Simulation summary

According to r2SCAN, Sb_Al in zinc-blende AlAs (neutral charge state) has a radial distance R of the 4 nearest As atoms from Sb of 2.76 Å and a Sb–As stretching force constant for the 4 nearest As neighbors of 4.2 eV/Å².
At the PBEsol level, Sb_B in cubic AsB (F-43m) (q = +2) (remark: from a small supercell, whose images affect the defect strongly) shows a radial distance R of the 4 nearest As atoms from Sb of 2.46 Å and a Sb–As stretching force constant for the 4 nearest As neighbors of 12.7 eV/Å².